1. ThTi2O6 in C2/c: r2SCAN orientationally averaged electronic relative permittivity ε_r,∞ 5.240, mean long-wavelength refractive index 2.289
2. AlBNAs in P-6m2: LDA (remark: doubtful) orientationally averaged electronic relative permittivity ε_r,∞ 11.91, mean long-wavelength refractive index 3.451